Computed values

Formula, Space group, System, Method, Electron affinity [eV]
InGaAlAs3, Imm2, "(100) surface, 8.2 Å film", DFT (PBEsol), 4.10